First-principles data

formula  symmetry  functional  result
CoSiTi  P-62m, no. 189  r2SCAN  largest sphere-integrated spin magnetisation 0.99 μB; average spin splitting in the highest 1 eV of occupied states 0.005 eV; average spin splitting in the lowest 1 eV of unoccupied states 0.008 eV; maximum current spin polarization 0.0 %; energy difference E_non-AM − EAM between the most stable non-altermagnetic and altermagnetic orders 8.8 meV per magnetic atom
eldfellite-type NaO8S2V  -  r²SCAN+U  largest sphere-integrated spin magnetisation 1.57 μB
CuK4O7Si2  P-1, no. 2  r²SCAN+U  largest sphere-integrated spin magnetisation 0.63 μB
CrPd6Te2  I4mm, no. 107  r2SCAN  largest sphere-integrated spin magnetisation 3.44 μB
FeO6Si2  C2/c, no. 15  r²SCAN+U+rVV10  largest sphere-integrated spin magnetisation 3.32 μB; energy difference E_non-AM − EAM between the most stable non-altermagnetic and altermagnetic orders -88 meV per magnetic atom
H2O6P2U  P-3m1, no. 164  r²SCAN+rVV10  largest sphere-integrated spin magnetisation 1.68 μB
Li3Rh2NpS6  C2/m  r2SCAN  largest sphere-integrated spin magnetisation 3.31 μB
CrO7P2Zn  P-1, no. 2  r²SCAN+U  largest sphere-integrated spin magnetisation 3.06 μB
B7MnNb3  Cmcm, no. 63  r2SCAN  largest sphere-integrated spin magnetisation 1.51 μB
MoCr2Rh5  I4/mmm  r2SCAN  largest sphere-integrated spin magnetisation 2.71 μB; average spin splitting in the highest 1 eV of occupied states 0.100 eV; average spin splitting in the lowest 1 eV of unoccupied states 0.12 eV; maximum current spin polarization 7 %; energy difference E_non-AM − EAM between the most stable non-altermagnetic and altermagnetic orders 11 meV per magnetic atom
CaCu3O4  Cmmm, no. 65  r²SCAN+U  largest sphere-integrated spin magnetisation 0.63 μB
Cl9Mn2Rb3Sn  P-3m1, no. 164  r²SCAN+U+rVV10  largest sphere-integrated spin magnetisation 4.44 μB
FeNbTi3  C2/m, no. 12  r2SCAN  largest sphere-integrated spin magnetisation 1.71 μB
Ba2Fe5Ge4  P-1  r2SCAN  largest sphere-integrated spin magnetisation 2.86 μB
IrMg2O8Pt  Cmmm, no. 65  r2SCAN  largest sphere-integrated spin magnetisation 0.34 μB
AlV2Zn  P4/mmm, no. 123  r2SCAN  largest sphere-integrated spin magnetisation 1.66 μB; energy difference E_non-AM − EAM between the most stable non-altermagnetic and altermagnetic orders -120 meV per magnetic atom
CsFe2O18P6  C2/m, no. 12  r²SCAN+U  largest sphere-integrated spin magnetisation 3.82 μB; energy difference E_non-AM − EAM between the most stable non-altermagnetic and altermagnetic orders -1.7 meV per magnetic atom
Co2Gd3Ge4  C2/m, no. 12  r2SCAN  largest sphere-integrated spin magnetisation 7.15 μB
In3Y2Zr  P4/mmm, no. 123  r2SCAN  largest sphere-integrated spin magnetisation 0.28 μB
Co3Si2Zr  C2/m, no. 12  r2SCAN  largest sphere-integrated spin magnetisation 0.99 μB
Li3MnS6Ti2  C2/m, no. 12  r2SCAN  largest sphere-integrated spin magnetisation 4.26 μB
CrCsO8W2  P-3m1, no. 164  r²SCAN+U  largest sphere-integrated spin magnetisation 2.39 μB
Cl2I2Tc  Immm, no. 71  r²SCAN+rVV10  largest sphere-integrated spin magnetisation 1.66 μB
Cl9Cs3W2  P6_3/mmc, no. 194  r²SCAN+U+rVV10  largest sphere-integrated spin magnetisation 1.78 μB; energy difference E_non-AM − EAM between the most stable non-altermagnetic and altermagnetic orders -2.1 meV per magnetic atom
Fe3PdSb8  P2/m  r2SCAN  largest sphere-integrated spin magnetisation 2.02 μB
Sr2YCu2GaO7  Ima2  r2SCAN  largest sphere-integrated spin magnetisation 0.50 μB; average spin splitting in the highest 1 eV of occupied states 0.003 eV; average spin splitting in the lowest 1 eV of unoccupied states 0.001 eV; energy difference E_non-AM − EAM between the most stable non-altermagnetic and altermagnetic orders 0.0 meV per magnetic atom
VPd4Au  Pmmm  r2SCAN  largest sphere-integrated spin magnetisation 1.53 μB
Ba2Mn2OSb2  P6_3/mmc, no. 194  r²SCAN+rVV10  largest sphere-integrated spin magnetisation 3.67 μB; energy difference E_non-AM − EAM between the most stable non-altermagnetic and altermagnetic orders -44 meV per magnetic atom
Br4CuRb2  P4/mmm, no. 123  r²SCAN+U+rVV10  largest sphere-integrated spin magnetisation 0.45 μB
Cs2F2O5U2  C2/m, no. 12  r²SCAN+U  largest sphere-integrated spin magnetisation 0.81 μB
Al2CrInSe6  C2/c, no. 15  r2SCAN  largest sphere-integrated spin magnetisation 2.96 μB
CrLi2O2  Immm, no. 71  r²SCAN+U  largest sphere-integrated spin magnetisation 2.90 μB